[r²SCAN] ordered Mg0.75Hg0.25S (Pmn21): square root of the per-axis mean-square displacement (MSD) of Mg at 298 K = 0.119 Å, square root of the per-axis mean-square displacement (MSD) of Hg at 298 K = 0.148 Å, square root of the per-axis mean-square displacement (MSD) of S at 298 K = 0.113 Å
[r²SCAN] Gd3AuO6 (P-1): square root of the per-axis mean-square displacement (MSD) of Gd at 298 K = 0.085 Å, square root of the per-axis mean-square displacement (MSD) of Au at 298 K = 0.063 Å, square root of the per-axis mean-square displacement (MSD) of O at 298 K = 0.089 Å
[r2SCAN+rVV10] ScPSe2S2 (P-1): square root of the per-axis mean-square displacement (MSD) of Sc at 298 K = 0.116 Å, square root of the per-axis mean-square displacement (MSD) of P at 298 K = 0.110 Å, square root of the per-axis mean-square displacement (MSD) of Se at 298 K = 0.127 Å, square root of the per-axis mean-square displacement (MSD) of S at 298 K = 0.118 Å
[r²SCAN] ErBO3 (C2/c): square root of the per-axis mean-square displacement (MSD) of Er at 298 K = 0.059 Å, square root of the per-axis mean-square displacement (MSD) of B at 298 K = 0.061 Å, square root of the per-axis mean-square displacement (MSD) of O at 298 K = 0.069 Å
[r²SCAN] Y3Mg2VS8 (R-3m): square root of the per-axis mean-square displacement (MSD) of Y at 298 K = 0.099 Å, square root of the per-axis mean-square displacement (MSD) of Mg at 298 K = 0.105 Å, square root of the per-axis mean-square displacement (MSD) of V at 298 K = 0.094 Å, square root of the per-axis mean-square displacement (MSD) of S at 298 K = 0.098 Å
[r²SCAN] ordered K1.5Na0.5MoO4 (C2/c): square root of the per-axis mean-square displacement (MSD) of K at 298 K = 0.157 Å, square root of the per-axis mean-square displacement (MSD) of Na at 298 K = 0.126 Å, square root of the per-axis mean-square displacement (MSD) of Mo at 298 K = 0.112 Å, square root of the per-axis mean-square displacement (MSD) of O at 298 K = 0.173 Å
[r2SCAN+rVV10] CsGdTe4 (P4/nbm): square root of the per-axis mean-square displacement (MSD) of Cs at 298 K = 0.165 Å, square root of the per-axis mean-square displacement (MSD) of Gd at 298 K = 0.118 Å, square root of the per-axis mean-square displacement (MSD) of Te at 298 K = 0.127 Å
[r2SCAN+rVV10] ordered Cd0.5Zn0.5Se (R3m): square root of the per-axis mean-square displacement (MSD) of Cd at 298 K = 0.143 Å, square root of the per-axis mean-square displacement (MSD) of Zn at 298 K = 0.126 Å, square root of the per-axis mean-square displacement (MSD) of Se at 298 K = 0.117 Å